Simulation summary

Task: estimate the PW91 result for Zr2RhAuSn2 in R3m.
Answer: hole effective mass m_h* harmonically averaged over directions 0.573 m_0